DFT results

chalcopyrite CdSnP₂ by HSE06 with spin-orbit coupling → band gap by HSE06 with spin-orbit coupling 1.19 eV, inversion energy by HSE06 (negative if inverted) 1.19 eV
Zr₂AuZn₁₆ in No. 160 by r2SCAN → volume 14.8 Å³ per atom
Ca₂LaO₂(AsO₄) in No. 36, no spin by r2SCAN → formation energy -2.88 eV per atom
HfMnPt₆ in No. 225 by r2SCAN → formation energy -0.83 eV per atom
Cu2InO4 in C2/m by r2SCAN → shear modulus 52 GPa, Young's modulus 135 GPa
Ca₂₃Ge₄SbO₃₂ in No. 38 by HSE06 (remark: the magnetic order is undecided) → largest atomic moment 0.14 μB, magnetisation 0.01 T
BaCu₃Al₂ in No. 65 by r2SCAN → formation energy -0.13 eV per atom
AgCuInGaTe₄ in No. 82 by r2SCAN+rVV10 → volume 30.0 Å³ per atom
Sr16RuSi7O32 in P1 by r2SCAN0 → volume 14.0 Å³ per atom
Pr3BiO4Br4 in Pmm2 by the study of doping limits (r2SCAN+rVV10, against HSE06's band edges) → n-type doping limit below the conduction-band bottom 1.00 eV, p-type doping limit above the valence-band top 0.55 eV
WRu₃ in No. 194, isolated V solute atom by r2SCAN → heat of solution of V -0.15 eV, heat of solution of V at saturation 0.53 eV, change of volume by one atom of V -2.2 Å³
CuGa5O8 in F-43m, interstitial Pt by r2SCAN → volume that one added Pt atom takes up 23.8 Å³, change of the cell's net moment with one Pt atom added 0.35 μB
beta-InSe in No. 194, platinum substituting for indium by r2SCAN+rVV10, against HSE06's band edges → defect's acceptor level, above the valence-band top 0.70 eV, defect's deepest level, from the nearer band edge 0.50 eV, peak of the defect's emission 0.39 eV, defect's classical barrier to capture 0.12 eV
ScIn₂Zr₂Te₆ in No. 8, no spin by r2SCAN+rVV10 → volume 31.1 Å³ per atom
Cu₂HgSnSe₂S₂ in No. 5, compare: mixture by RPBE against the same mixture relaxed again → energy in RPBE above the mixture of its competing phases 9 meV per atom
Ba₃H₂As₄O₁₄ in No. 15 by the study of doping limits (r2SCAN, against HSE06's band edges) → n-type doping limit below the conduction-band bottom 2.07 eV, p-type doping limit above the valence-band top 1.87 eV